| compound | case | theory | remark | ¹⁷O quadrupole coupling constant (C_Q) [MHz] | η (EFG) |
|---|---|---|---|---|---|
| reduced-density amorphous InGaZnO4 (ρ = 5.24 g cm⁻³) | O atom (bonded to 3 In and 1 Zn; 2.67 Å from the defect) at interstitial H (charge -1; as H on metal; nearest metals In at 1.8 Å, In at 1.9 Å, Zn at 2.6 Å, Ga at 2.8 Å and In at 3.4 Å) | DFT-r2SCAN | such values missed their lab check; a learned potential made the glass; usually not the lowest form at this charge; includes a lasting rearrangement of the glass | -2.76 | 0.54 |